DFT results

## pristine (001) facet of m-HfO2, surface Hf atom (bonded to 5 O, and to O and F of the adsorbate; 1.2 Å below the adsorbate-free surface's top heavy atom) beside reacted hexafluoroacetylacetone (enol) (split into C5HF6O2 (on Hf and O) and H (on O)), adsorbed at an areal density of 0.95/nm²
r2SCAN+rVV10 results
remark: the surface is metastable, as it has a lower form; other products may be lower
minimum Hf–O bond length: 1.99 Å
longest Hf–O bond: 2.23 Å
Hf–O(ads) bond length: 2.09 Å
Hf–F(ads) bond length: 2.43 Å